First-principles data

formula; case; functional; remark; activation barrier with respect to the separately adsorbed reactants [eV]
reaction between adsorbed Ti(CH3CH(CH3)O)(NH) and adsorbed atomic hydrogen giving adsorbed Ti(NH) and CH3CH(CH3)OH on the (100) surface of TiN terminated by nitrogen and titanium; -; r2SCAN+rVV10//rev-vdW-DF2; "the same calculation in rev-vdW-DF2 missed its lab check; the saddle is only one stage's, and another may be higher; DFT didn't follow the whole path"; 2.39
surface reaction CH2C(ads) + O(ads) → CHC(ads) + OH(ads) on Mo(111); -; r2SCAN+rVV10//rev-vdW-DF2; the same calculation in rev-vdW-DF2 missed its lab check; 0.89
the reaction Al(CH3CH(CH2)CH3)3Cl* + Ti(CH3)Cl2* → Al(CH3CH(CH2)CH3)2Cl* + Ti(CH3CH(CH2)CH3)(CH3)Cl2* on Al-terminated Al3Ti(110); -; optB88-vdW//rev-vdW-DF2; the same calculation in rev-vdW-DF2 missed its lab check; 0.94
the reaction Al(N(CH3)2)2* + NiCl2* → Al(N(CH3)2)2Cl* + NiCl* on Al/Ni-terminated NiAl(110); -; r2SCAN+rVV10//rev-vdW-DF2; "the same calculation in rev-vdW-DF2 missed its lab check; a lower minimum lies just before the saddle; the top lies below the separated reactants or products"; -0.31
the reaction CH3OH* + O* → CH3O* + OH* on Ru(0001); -; RPBE//rev-vdW-DF2; -; 0.53
reaction MoCl2* + H* → MoCl* + HCl* on Mo/Si-terminated tetragonal MoSi2(110); -; optB88-vdW//rev-vdW-DF2; the same calculation in rev-vdW-DF2 missed its lab check; 1.80
step in which adsorbed ScHBr2 and adsorbed H react to give adsorbed ScBr2 and adsorbed H2 on Al/Sc-terminated Al3Sc(111); -; r2SCAN+rVV10//rev-vdW-DF2; "the same calculation in rev-vdW-DF2 missed its lab check; the saddle is only one stage's, and another may be higher; DFT didn't follow the whole path"; 0.92
the reaction Mo(Cp)* + H* → Mo* + CpH* on Si-terminated Mo3Si(110); -; RPBE//rev-vdW-DF2; "a lower minimum lies just before the saddle; only an estimate, as no saddle converged"; 2.74
the reaction CH2CHCCH2* + O* → CH2CCHCH* + OH* on Ir(111); -; rev-vdW-DF2; this method missed its lab check; 1.45
step in which adsorbed CoH(PF3)4 and adsorbed H react to give adsorbed Co(PF3)4 and adsorbed H2 on Co/Si-terminated CoSi(100); -; r2SCAN+rVV10//rev-vdW-DF2; "the same calculation in rev-vdW-DF2 missed its lab check; the slab's lower magnetic state isn't used"; 0.44
reaction NH3* + I* → NH2* + HI* on Si-terminated ZrSi2(021) (axes c < a < b); -; optB88-vdW//rev-vdW-DF2; the same calculation in rev-vdW-DF2 missed its lab check; 1.41
elementary step TaCl5* + AlCl2* → TaCl4* + AlCl3* on Al-terminated Al3Ta(110); -; optB88-vdW//rev-vdW-DF2; the same calculation in rev-vdW-DF2 missed its lab check; 0.07
reaction Rh(C2H4)2(acac)* + O* → Rh(C2H4)2* + CH3C(O)2CHC(CH3)O* on Rh(111); acac: acetylacetonate; optB88-vdW//rev-vdW-DF2; "the same calculation in rev-vdW-DF2 missed its lab check; only an estimate, as no saddle converged"; 1.54
the reaction CH3CH(CH3)N* + O* → CH3C(CH3)N* + OH* on Ni(111); -; RPBE//rev-vdW-DF2; -; 1.33
surface reaction CH3C(CH)N(ads) + O(ads) → CH3C(C)N(ads) + OH(ads) on Co(0001); -; optB88-vdW//rev-vdW-DF2; the same calculation in rev-vdW-DF2 missed its lab check; 1.28
reaction CuCl* + Zn* → ZnCl* + Cu* on Cu(111); -; rev-vdW-DF2; "this method missed its lab check; the saddle is only one stage's, and another may be higher; a lower minimum lies just before the saddle; DFT didn't follow the whole path; the top lies below the separated reactants or products"; -0.07
the reaction Co(Me-amd)2* + H* → Co(Me-amd)* + HMe-amd* on Al/Co-terminated CoAl(110); HMe-amd: N,N'-dimethylacetamidine, Me-amd: N,N'-dimethylacetamidinate; r2SCAN+rVV10//rev-vdW-DF2; "the same calculation in rev-vdW-DF2 missed its lab check; the saddle has no imaginary mode on a rigid slab; the energy of spin polarization is rev-vdW-DF2's; the program warned about an electronic state; may be too high, as its change with spin is borrowed; the saddle is only one stage's, and another may be higher; DFT didn't follow the whole path; the slab's lower magnetic state isn't used"; 2.28
elementary step *IrCl3 + *SiH3 → *IrCl2 + *SiH3Cl on the Si-terminated (011) surface of IrSi (b < a < c setting); -; optB88-vdW//rev-vdW-DF2; "the same calculation in rev-vdW-DF2 missed its lab check; a bond is so stretched that an adsorbate may be little more than its pieces; the path may rise further; the path may not begin at the reactant's pose; only an estimate, as no saddle converged; the top lies below the separated reactants or products"; -0.02
elementary step RuCl4* + AlCl2* → AlCl3* + RuCl3* on Al-terminated RuAl(100); -; optB88-vdW//rev-vdW-DF2; "the same calculation in rev-vdW-DF2 missed its lab check; the saddle is only one stage's, and another may be higher; DFT didn't follow the whole path"; 0.22
reaction HF* + O* → OH* + F* on W(110); -; r2SCAN+rVV10//rev-vdW-DF2; the same calculation in rev-vdW-DF2 missed its lab check; 0.00
elementary step N(CH3)2* + N2H4* → HN(CH3)2* + NH2NH* on Hf/N-terminated HfN(100); -; optB88-vdW//rev-vdW-DF2; "the same calculation in rev-vdW-DF2 missed its lab check; the program warned about an electronic state; a lower minimum lies just before the saddle; the top lies below the separated reactants or products"; -0.29
the reaction SiH4* + F* → SiH3* + HF* on Si-terminated C54-TiSi2(111); -; r2SCAN+rVV10//rev-vdW-DF2; "the same calculation in rev-vdW-DF2 missed its lab check; a pose with a barely broken bond is lower; the barrier may be far too high, as the path may not begin at the reactant's lowest pose"; 1.45
SiF_ads + H_ads -> HF_ads + Si_ads on NbSi2(10-12) (Si-terminated); -; r2SCAN+rVV10//rev-vdW-DF2; the same calculation in rev-vdW-DF2 missed its lab check; 2.44
the reaction IrCl(CO)3* + AlCl2* → Ir(CO)3* + AlCl3* on Al/Ir-terminated IrAl(110); -; RPBE//rev-vdW-DF2; "only an estimate, as no saddle converged; the top lies below the separated reactants or products"; -0.10